Computed values

formula, space group, case, method, remark, result, experiment
Y4Co2InGa3, Cm, +3% uniaxial strain along [010], DFT-LDA, -, "near-Fermi-level density of states (DOS, window half-width ≈ 0.2 eV) 0.970 states/eV per atom", -
S, P-1, at 0.5 GPa, r2SCAN+D3(BJ), -, a-axis length 5.333 angstrom; b-axis lattice constant 9.607 angstrom; cell parameter along the c axis 14.27 angstrom; ρ 2.124 g/cm³; mean nearest-neighbour distance 2.045 angstrom; shortest S nearest-neighbour distance 2.041 angstrom, S (amorphous) at ambient pressure: density 2.046 g/cm³
CuIn2PSe2, I-4m2, -, LAK, -, calculated band-gap energy 0.25 eV, -
Ni3P-type Ta3Ge, -, on the lattice of Ta3Si, DFT-LDA, -, calculated band-gap energy 0.00 eV, "unstrained Ta3Ge (A15 (Cr3Si type), Pm-3n): band gap 0 eV (a metal, no gap)"
Mg2Ti2Ir2InAl, P-4m2, "+1% biaxial strain in the (001) plane, other dimensions held", GW (G0W0@PBEsol), -, calculated band-gap energy 1.02 eV, -
Cd2HgS2Te, Cm, -, r2SCAN meta-GGA, -, average volume per atom 28.6 Å^3/atom, -
Y2S2Te, Immm, -, rSCAN, -, calculated min. direct gap 2.478 eV, -
Pb3SnS3Se, R3m, -, r2SCAN meta-GGA, doubtful, effective mass of electrons 0.14 m_e, -